the gas-phase reaction GaMe2(OMe) → GaMe2 + OMe by a collision-limit estimate on ωB97M(2)//PBE0-D3(BJ) (remark: not checked against measurements) → maximum possible log10 k∞ at 200 °C, k∞ in s⁻¹ -25.9, maximum possible log10 k∞ at 300 °C, k∞ in s⁻¹ -18.2, maximum possible log10 k∞ at 400 °C, k∞ in s⁻¹ -12.7
gas-phase reaction [Sr(OiPr)2]2 → 2 Sr(OiPr)2 by a collision-limit estimate on PBE0-D3(BJ) (remark: not checked against measurements) → maximum possible log10 k∞ at 200 °C, k∞ in s⁻¹ -5.8, maximum possible log10 k∞ at 300 °C, k∞ in s⁻¹ -1.0, maximum possible log10 k∞ at 400 °C, k∞ in s⁻¹ 2.4
gas-phase reaction NbCl4Br → NbCl4 + Br by a collision-limit estimate on CCSD(T)//PBE0-D3(BJ) (remark: not checked against measurements) → maximum possible log10 k∞ at 200 °C, k∞ in s⁻¹ -6.7, maximum possible log10 k∞ at 300 °C, k∞ in s⁻¹ -2.7, maximum possible log10 k∞ at 400 °C, k∞ in s⁻¹ 0.2
gas-phase reaction SiH3Br → SiH2Br + H by a collision-limit estimate on ωB97M(2)//PBE0-D3(BJ) (remark: not checked against measurements) → maximum possible log10 k∞ at 200 °C, k∞ in s⁻¹ -25.0, maximum possible log10 k∞ at 300 °C, k∞ in s⁻¹ -17.6, maximum possible log10 k∞ at 400 °C, k∞ in s⁻¹ -12.4
gas-phase reaction PH → P + H by a collision-limit estimate on ωB97M(2)//PBE0-D3(BJ) (remark: not checked against measurements) → maximum possible log10 k∞ at 200 °C, k∞ in s⁻¹ -17.5, maximum possible log10 k∞ at 300 °C, k∞ in s⁻¹ -11.8, maximum possible log10 k∞ at 400 °C, k∞ in s⁻¹ -7.8
gas-phase reaction ScHCl2 → ScCl2 + H by a collision-limit estimate on ωB97M-V//PBE0-D3(BJ) (remark: not checked against measurements) → maximum possible log10 k∞ at 200 °C, k∞ in s⁻¹ -15.6, maximum possible log10 k∞ at 300 °C, k∞ in s⁻¹ -10.1, maximum possible log10 k∞ at 400 °C, k∞ in s⁻¹ -6.2
gas-phase reaction Ru(nacnac)3 → Ru(nacnac)2 + nacnac, nacnac: N,N'-dimethyl-2,4-pentanediiminato by a collision-limit estimate on r2SCAN-D4//PBE0-D3(BJ) (remark: not checked against measurements; a ground state's spin is unsure) → maximum possible log10 k∞ at 200 °C, k∞ in s⁻¹ -10.5, maximum possible log10 k∞ at 300 °C, k∞ in s⁻¹ -4.7, maximum possible log10 k∞ at 400 °C, k∞ in s⁻¹ -0.7
gas-phase reaction [InCl2(NEtMe)]2 → 2 InCl2(NEtMe) by a collision-limit estimate on ωB97M-V//PBE0-D3(BJ) (remark: not checked against measurements) → maximum possible log10 k∞ at 200 °C, k∞ in s⁻¹ -6.7, maximum possible log10 k∞ at 300 °C, k∞ in s⁻¹ -2.0, maximum possible log10 k∞ at 400 °C, k∞ in s⁻¹ 1.4